DFT results

Within r2SCAN meta-GGA, a (2 0 1)-oriented surface of orthorhombic cobalt disilicide (CoSi2) in Cmce (Si termination above Co2Si2) is found to have an out-of-plane displacement of outer silicon atoms (positive away from the slab centre) of -0.17 Å.

the (0 0 1) Co2P-type MnFeP surface (Mn termination above P) was studied in r2SCAN meta-GGA, where its out-of-plane displacement of outer manganese atoms (positive away from the slab centre) equals -0.09 Å.

Within r2SCAN meta-GGA, the (1 0 -1) monoclinic Cu5V2O10 surface in P2_1/c (O termination above O, O, Cu, CuO and O) is found to have an out-of-plane displacement of outer oxygen atoms (positive away from the slab centre) of -0.04 Å.

The (001) surface of Ge8Se7S in P-1 (ending in 4 Ge over 4 Se) was studied in r2SCAN+rVV10, where its out-of-plane displacement of outer germanium atoms (positive away from the slab centre) equals -0.04 Å.

Within r2SCAN meta-GGA, the (1 0 0) orthorhombic Pt3Ge2 surface in Cmcm (Pt3Ge2 termination above Pt3Ge2) is found to have an out-of-plane displacement of outer platinum atoms (positive away from the slab centre) of -0.15 Å and an out-of-plane displacement of outer germanium atoms (positive away from the slab centre) of -0.08 Å.

Within r2SCAN+rVV10, the (1 0 0) orthorhombic BiSbS3 surface in Pnma (S termination above Sb) is found to have an out-of-plane displacement of outer sulfur atoms (positive away from the slab centre) of 0.09 Å.

Within r2SCAN meta-GGA, a (1 0 0)-oriented surface of monoclinic ruthenium monosilicide (RuSi) in C2/m (RuSi termination above RuSi) is found to have an out-of-plane displacement of outer ruthenium atoms (positive away from the slab centre) of -0.07 Å and an out-of-plane displacement of outer silicon atoms (positive away from the slab centre) of -0.01 Å.

the (0 2 1) orthorhombic Pt3Cd surface in Cmmm (Pt3Cd termination above Pt3Cd) was studied in r2SCAN meta-GGA, where its out-of-plane displacement of outer platinum atoms (positive away from the slab centre) equals -0.09 Å and its out-of-plane displacement of outer cadmium atoms (positive away from the slab centre) equals 0.42 Å.

Within r2SCAN meta-GGA, the (1 1 0) antiperovskite Ni3CdN surface (half a layer of Ni termination above NiCdN) is found to have an out-of-plane displacement of outer nickel atoms (positive away from the slab centre) of -0.25 Å.

the (1 1 0) orthorhombic In2Te2S surface in Imm2 (Te termination above In) was studied in r2SCAN+rVV10, where its out-of-plane displacement of outer tellurium atoms (positive away from the slab centre) equals 0.21 Å.

A (0 1 -1)-oriented surface of triclinic BiMgO(AsO4) in P-1 (O termination above O) was studied in r2SCAN meta-GGA, where its out-of-plane displacement of outer oxygen atoms (positive away from the slab centre) equals -0.09 Å.

the (1 1 0) orthorhombic MgCd2S3 surface in Cmc2_1 (MgCdS2 termination above Cd2S2) was studied in r2SCAN meta-GGA, where its out-of-plane displacement of outer sulfur atoms (positive away from the slab centre) equals 0.11 Å, its out-of-plane displacement of outer cadmium atoms (positive away from the slab centre) equals -0.43 Å and its out-of-plane displacement of outer magnesium atoms (positive away from the slab centre) equals -0.40 Å.